Simulation summary

According to DFT-HSE06, Y2ZnGa (Immm, No. 71) has a N(E) within ~0.4 eV of EF of 0.483 states/eV per atom.
At the DFT-r2SCAN level, CuScO2 (C2/m) shows a K0 of 150 GPa.
At the r²SCAN+D3(BJ) level, HfZrS2Te2 (Cm, No. 8) (+2% (100) biaxial strain) shows a mean atomic volume of 28 A^3/atom.
According to DFT-r2SCAN, Hg3Se2Cl2 (I2_13, No. 199) (remark: without LO-TO splitting) has a top zone-centre optical mode of 220 1/cm.
At the DFT-PBEsol level, Ga2AlPSb2 (P3m1) (+1% biaxial strain in the (10-10) plane) shows a N(E) within ~0.2 eV of EF of 0.045 states/eV per atom, an energy difference ΔE with respect to the unstrained lattice of 1.881 meV/atom and an avg. in-plane stress (+ = tension) of 1.162 GPa.
According to DFT-r2SCAN, Ga2BP3 (Imm2, No. 44) has an electron effective mass m* of 0.33 m_0.
At the DFT-HSE06 level, CdAg2TiS4 (I-4, No. 82) shows a calculated smallest valence-to-conduction band gap at the same k-point of 2.566 eV.
At the mBJ level, ordered PtS0.5Se0.5 (P-4m2, No. 115) (ε = -3% along [110], all other strain components zero) shows a calculated bandgap of 0.7 eV.
At the PET-OMat-S (machine-learned potential) level, ZnGe (C2/m) shows a mean atomic volume of 20 A^3/atom.
According to rev-vdW-DF2+U+SOC, VTe2 (P-6m2, No. 187) (+2% (0001) biaxial strain) has a magnetic moment per atom of 0.4 Bohr magnetons per atom.
According to PET-MAD-S 1.6 (machine-learned potential), ZnHg4Se2Te3 (I-4m2) (on the lattice of CdHg4Se2Te3) has a frequency of the lowest Γ-point optical mode (negative values denote imaginary frequencies) of 22.41 1/cm.
At the DFT (LDA) level, ordered Ta0.75Nb0.25W (P4/mmm, No. 123) shows a mean atomic volume of 16 A^3/atom.